Computed values

orthorhombic La4SbN2 in Cmcm, #63 by r2SCAN meta-GGA → ρλ along the worst axis 58.9 ×10⁻¹⁶ Ω m²
orthorhombic BiScO4 in Cmmm, #65, O_{i} center, at the chemical potentials of the host's decomposition phases by r²SCAN with HSE06 band edges → formation energy (charge +2, Fermi level at VBM) 0.75 eV, formation energy (charge +1, Fermi level at VBM) 0.80 eV
half-Heusler NbRuSb, Va_{Nb} center by HSE06 hybrid DFT → ε(+/2-) − E_v 0.61 eV, E_c − ε(+/2-) 0.41 eV, ε(2-/3-) − E_v 0.74 eV, E_c − ε(2-/3-) 0.28 eV
MgVBr4 in P2/m by r²SCAN + SOC → orbital moment μ_L of V for spins parallel to [−0.55 0 1] -0.005 μB, orbital moment μ_L of V for spins parallel to [1 0 0.61] -0.006 μB
monoclinic Ni2P5O16 in P2/c, #13 by r²SCAN+U → elastic constant C12 8.1 GPa, elastic constant C13 23.7 GPa
monoclinic La2ScVO6 in P21/c, #14 by r²SCAN + SOC → magnetocrystalline anisotropy energy per unit volume 0.0021 MJ/m³, magnetic anisotropy energy (MAE) 0.0017 meV per magnetic atom
Ba2NF(0001)/Sb2TeSe2(0001) by r²SCAN+rVV10 → interface dipole -1.44 eV
MnCo in P4/nmm by r2SCAN meta-GGA → cell volume per atom 12 Å³/atom
tetragonal Fe8Ir in I4/mmm, #139 by r²SCAN + SOC → Ir orbital magnetic moment (spin quantization axis along c) 0.051 μB, orbital moment per Ir atom (M ∥ a) 0.056 μB
orthorhombic La4SnP2 in Cmcm, #63 by r²SCAN+rVV10 → Drude plasma energy ħΩ_p 1.84 eV, RMS Fermi velocity 2.79 ×10⁵ m/s, bulk resistivity × electron mean free path 43.6 ×10⁻¹⁶ Ω m², lowest free-carrier plasma energy 0.57 eV, Drude plasma energy (maximum over directions) 2.39 eV, ρ × λ (best axis) 25.0 ×10⁻¹⁶ Ω m²
trigonal Sn2Sb2Te5 in P-3m1, #164, electrons by r²SCAN + SOC (remark: The undoped crystal's own electrons and holes change the coefficient by 10 μV/K or more up to 10²⁰ per cm³ at 300 K, up to 10²⁰ at 600 K and up to 10²¹ at 900 K, and the second set's often at heavier doping and lower temperature too. Those values, of which some even have their sign reversed, hang on the overlap, and on giving electrons and holes the same relaxation time. r2SCAN can close a real gap) → highest power factor normalised by the relaxation time at room temperature 16 ×10¹⁰ W/(m K² s), highest power factor normalised by the relaxation time at 600 K 30 ×10¹⁰ W/(m K² s), highest power factor normalised by the relaxation time at 900 K 32 ×10¹⁰ W/(m K² s)
amorphous Al3O3N, N on O's site by HSE06 hybrid DFT (remark: this method missed its lab check in oxides; a learned potential made the glass) → site-to-site standard deviation of the vertical transition level (0 → -1) relative to the valence band maximum 0.38 eV, site-to-site standard deviation of the vertical transition level (-1 → 0) relative to the valence band maximum 0.29 eV
Zn2SnO4 in P4122, Sb on Sn's site, in the growth that favours it most by r²SCAN with HSE06 band edges (remark: further charges may be stable) → defect formation enthalpy with the Fermi energy at midgap -1.13 eV
CoN in F-43m by r²SCAN + SOC → magnetocrystalline anisotropy energy per unit volume -0.24 MJ/m³, magnetic anisotropy energy (MAE) -0.029 meV per magnetic atom
monoclinic Ba6AuP2N in P21/c, #14, 197Au Mössbauer spectrum by r²SCAN+rVV10 → QS(Au) -4.48 mm/s, electric field gradient V_zz at Au -42.0 ×10²¹ V/m², η_Q(Au) 0.19
monoclinic Cu2ZnSiTe2S2 in C2, #5 by r2SCAN meta-GGA → effective mass of the hole polaron 1.0 m_e
hexagonal CaPt3B in P-6m2, #187 by r2SCAN meta-GGA → electric field gradient V_zz at Pt -21.8 ×10²¹ V/m², η_Q(Pt) 0.39
AuCrO4 in P21/m, 197Au Mössbauer spectrum by r2SCAN meta-GGA → QS(Au) 1.16 mm/s, electric field gradient V_zz at Au 10.9 ×10²¹ V/m², η_Q(Au) 0.16
rhombohedral BaSrAuAl in R3m, #160 by r²SCAN+rVV10 → electric field gradient V_zz at Au 27.7 ×10²¹ V/m², η_Q(Au) 0.00, absolute value of eQV_zz/h at the gold nucleus 367 MHz, highest nuclear quadrupole resonance frequency of gold 183 MHz
trigonal Np(HPO3)2 in P-3m1, #164, 237Np Mössbauer spectrum by r²SCAN+rVV10 → Np isomer shift relative to NpAl2 -8 mm/s
cubic NbCoRuSn in F-43m, #216 by r2SCAN meta-GGA → site-averaged Co spin moment (incl. induced contributions) 1.9 μB, site-averaged Ru spin moment (incl. induced contributions) 0.25 μB
tetragonal MnCu5In2 in P4/mmm, #123 by r²SCAN + SOC → magnetocrystalline anisotropy energy per unit volume -0.071 MJ/m³, magnetic anisotropy energy (MAE) -0.051 meV per magnetic atom
tetragonal La2Pt6AlB in I4mm, #107 by r2SCAN meta-GGA → η_Q(La) 0.06
triclinic MnAuBr4 in P-1, #2 by HSE06 hybrid DFT → calculated E_gap 1.0 eV